First-principles data

Fm-3m AgCl(100) on F-43m BN(100) / r²SCAN+rVV10 with HSE06 band edges / valence offset (film less substrate) -0.642 eV / conduction offset (film less substrate) -4.07 eV
orthorhombic MgSiN₂(010)/tetragonal Li₂CN₂(101) interface / r²SCAN+rVV10 / work of separation 1.12 J/m² / shortest distance across 1.87 Å / interface dipole 1.21 eV
F-43m CdSe(100) on P63/mmc MoTe2(0001), fit 2 / r²SCAN+rVV10 / work of separation 0.323 J/m² / shortest distance across 3.15 Å / interface dipole 0.451 eV
hexagonal CdSe(112̄0)/orthorhombic GeSe(100) interface / r²SCAN+rVV10 / work of separation 0.272 J/m² / shortest distance across 3.08 Å / interface dipole 0.189 eV
niobium in silver at 400 K / r2SCAN / free energy of segregation to grain boundaries -0.106 eV / segregation energy at the deepest site -0.136 eV / volume added per dissolved atom 2.10 Å³
vertical WS₂/TiNBr heterostructure of monolayers / r²SCAN+rVV10 / binding energy 13.7 meV/Å² / spacing 3.49 Å / interface dipole 0.0413 eV
WTi [Cmmm, #65] / r2SCAN (remark: the magnetic order is undecided) / largest atomic moment 0.10 μB / magnetisation 0.05 T / size of the spin polarisation at Fermi level 3 % / lead of parallel spins over the best other order 0.0 meV per magnetic atom
fcc Pd(100)/cubic NaCl(100) interface / r²SCAN+rVV10 / shortest distance across 2.56 Å / interface dipole 1.85 eV
hexagonal Ba₄Ta₂O₉(0001)/hexagonal perovskite Ba₅Ta₄O₁₅(0001) interface / r²SCAN+rVV10 / work of separation 1.16 J/m² / shortest distance across 2.53 Å / interface dipole -1.78 eV
Ni₃Ti/a-ZrO₂ gate stack / r2SCAN (remark: a learned potential made the glass; this method failed a lab check: effective work function on HfO₂) / effective work function 4.13 eV
In₀.₉₃₇₅Ga₀.₀₆₂₅As₀.₉₃₇₅Sb₀.₀₆₂₅/In₀.₆₂₅Al₀.₃₇₅As₀.₈₁₂₅Sb₀.₁₈₇₅ heterostructure (substrate: InAs(001)) / HSE06+SOC / electron barrier from the first layer into the second 0.510 eV / hole barrier from the first layer into the second 0.0391 eV / computed first layer's gap 0.202 eV / computed second layer's gap 0.751 eV
trigonal GeO₂(101̄1)/rock-salt TmN(100) heterojunction / r²SCAN+rVV10 with HSE06 band edges (remark: 4f levels left out) / valence offset (film less substrate) -3.55 eV / conduction offset (film less substrate) 0.945 eV
monoclinic Sr₂Ru₃O₁₀(100)/cubic RhSi(111) interface / r²SCAN+rVV10 / work of separation 2.80 J/m² / shortest distance across 1.65 Å / contact potential -0.806 eV
vertical SnS₂/ZnPS₃ heterostructure of monolayers / HSE06 with r²SCAN's spin-orbit shift / computed lower sheet's gap 3.43 eV / computed upper sheet's gap 2.46 eV
cubic LaB₆(111) on SiO₂(101) [I4̄2d] / r²SCAN+rVV10 with HSE06 band edges (remark: this method failed a lab check: a barrier's change between two metals on one substrate) / electron barrier 3.38 eV / hole barrier 4.44 eV
P4/nmm Ta2Se(001) on I-42d CuGaTe2(110) / r²SCAN+rVV10 / shortest distance across 3.49 Å / interface dipole -0.172 eV